* K2NiF4-type Ba2O4Ru: r²SCAN calculated energy gap 0.00 eV
* Ga2In7N9OZn (space group Cm, no. 8): r²SCAN K0 147 GPa
* CSc2Tl (space group R-3m, no. 166): r²SCAN shear modulus G 52 GPa, modulus of elasticity 131 GPa
* La2S3 (space group Pnma): r²SCAN+rVV10 magnetic moment per atom 0.00 Bohr magnetons per atom
* Al9F2NO14 (space group P-1, no. 2), element: N: the Bethe-Salpeter equation for an X-ray absorption spectrum (on r²SCAN's bands) BSE absorption cross-section at the first N K-edge peak 7.55 Mb
* Ca3Zn3Sb4 (space group I-43d): r²SCAN mass per unit volume 5.42 g/cc, formation energy with respect to competing phases 64 meV atom⁻¹, cohesive energy Ec 2.78 eV atom⁻¹
* columbite-type calcium metaniobate(311) surface: r²SCAN surface energy per unit area 0.98 J m-2
* S2Se12Si7 (space group I-4, no. 82), gap: HSE06, wavelength: 193, period: 100, width: 30, height: 150: r²SCAN with the gap of HSE06, with independent particles Re(ñ) of the film at 193 nm 2.26, film extinction coefficient at 193 nm 1.20
* CdCs4Ga12P4Sb6 (space group I-43m, no. 217), temperature: 300, bands: hse06, doping: 19: Boltzmann transport with scattering in proportion to the density of states (r²SCAN's bands fitted to HSE06's, with spin-orbit coupling) n-type Seebeck coefficient S (10¹⁹ cm⁻³, 300 K, DOS-proportional scattering) -216 μV K⁻¹, thermopower at room temperature for 10¹⁹ cm⁻³ hole doping with a scattering rate proportional to the density of states 306 μV K⁻¹
* Bi2HfNb (space group P4/nmm, no. 129): r²SCAN+D4 cell volume per atom 26.1 Å^3/atom
* GaInN2 (space group Pna21, no. 33): Meep, on r²SCAN with the gap of HSE06 extinction ratio of the wire-grid polarizer at 193 nm 37.1 dB, wire grid polariser transmission at 193 nm 24 %
* Ga4N5Zn (space group I-4, no. 82): r²SCAN shear modulus G 80 GPa, modulus of elasticity 210 GPa
* 2H-barium manganite(10-10) surface (space group P63/mmc, no. 194): r²SCAN+U surface energy per unit area 0.65 J m-2
* BrF3HSiY(001) surface (space group P2/m, no. 10): r²SCAN surface energy per unit area 0.02 J m-2
* HfIr3OsSb4Ti3 (space group R3m, no. 160): r²SCAN electrical resistivity due to phonon scattering at room temperature in the direction of highest conductivity, calculated with r²SCAN 69.31 micro-ohm cm, maximum-to-minimum directional resistivity ratio from the r²SCAN functional 1.15, phonon contribution to the resistivity at 77 K (Ziman formula, r2SCAN meta-GGA) 9.22 micro-ohm cm, temperature coefficient of the phonon-limited resistivity at room temperature in r2SCAN 0.376 % per K, Drude relaxation time at room temperature (r2SCAN) 13.7 fs, ħω_p (r²SCAN) 2.22 eV
* Cu3GaZn2 (space group P4/mmm, no. 123): PBEsol calculated energy gap 0.00 eV